monoclinic TiHfO (space group P2/m) by hybrid DFT (HSE06) → density of states within about 0.4 eV of the Fermi level 0.235 states/eV per atom
trigonal Nb2TiK3O9 (space group P-3m1) by rev-vdW-DF2 → density of states within about 0.4 eV of the Fermi level 0.392 states/eV per atom
orthorhombic MoTa3W5 (space group Imm2) by DFT-PBEsol → density of states within about 0.4 eV of the Fermi level 0.472 states/eV per atom, energy of mixing from W5Mo4 and W5Ta4 in the I4/mmm structure -37.30 meV/atom
orthorhombic AlAu3Y4 (space group Pmm2), Cu_Au (site 1 of 3), substituted fraction x = 1/12 by DFT (LDA) → density of states within about 0.4 eV of the Fermi level 0.893 states/eV per atom
Mg9LaSc2 (space group C2/m), Zr substituting for Sc, 1 in 6 by DFT-PBEsol → density of states within about 0.4 eV of the Fermi level 0.922 states/eV per atom
C11b Cr2Al (space group I4/mmm), Zn substituting for Al, 1 in 9 by DFT-PBEsol → density of states within about 0.4 eV of the Fermi level 0.778 states/eV per atom
orthorhombic MoVZrGe2 (space group Pmc21) by DFT (r2SCAN) → density of states within about 0.4 eV of the Fermi level 0.685 states/eV per atom, shear modulus (Hill average) 91.30 GPa, Young's modulus (Hill average) 232.4 GPa, energy of mixing from V2MoGe2 and Zr2MoGe2 in the P4/mbm structure 67.90 meV/atom, Poisson's ratio (Hill average) 0.273, longitudinal speed of sound in a polycrystal 6.100 km/s
Y6Sb5Se (space group C2/m), neutral N interstitial, 36-atom cell by hybrid DFT (HSE06) → density of states within about 0.4 eV of the Fermi level 0.156 states/eV per atom
monoclinic Mo3Sc15N16F2 (space group C2), intermediate defect pair by r2SCAN+SOC → density of states within about 0.4 eV of the Fermi level 0.278 states/eV per atom
monoclinic Al3Cu2NiHfSc2 (space group Cm) by DFT-PBEsol → density of states within about 0.4 eV of the Fermi level 0.554 states/eV per atom
monoclinic Ti3Nb2C5 (space group C2/m), Nb_Ti⁰ (site 1 of 2), 30-atom host supercell by DFT-PBEsol → density of states within about 0.4 eV of the Fermi level 0.301 states/eV per atom
tetragonal Cr2MoZrC2 (space group P4mm) by DFT (r2SCAN) → density of states within about 0.4 eV of the Fermi level 0.586 states/eV per atom, shear modulus (Hill average) 145.3 GPa, Young's modulus (Hill average) 365.9 GPa, elastic constant C11 418.0 GPa, elastic constant C12 216.5 GPa, elastic constant C13 129.4 GPa
trigonal SnZn8Mg3 (space group P3m1), V_Zn⁰ (site 3 of 4), 36-atom host supercell by DFT (LDA) → density of states within about 0.4 eV of the Fermi level 0.319 states/eV per atom
tetragonal Zn2CuPt2Ti2Mg (space group P-4m2), Cu_Ti⁰, 32-atom host supercell by DFT-PBEsol → density of states within about 0.4 eV of the Fermi level 0.571 states/eV per atom
tetragonal NiMnSrGe2 (space group I-4m2), V_Ni⁰, 25-atom host supercell by DFT-PBEsol → density of states within about 0.4 eV of the Fermi level 0.644 states/eV per atom, spin polarisation near the Fermi level 1.95 %, net spin moment of the cell 12.94 μB, largest spin moment on one atom 2.786 μB
orthorhombic Cd2Ba (space group Imma) by r2SCAN+SOC → density of states within about 0.4 eV of the Fermi level 0.746 states/eV per atom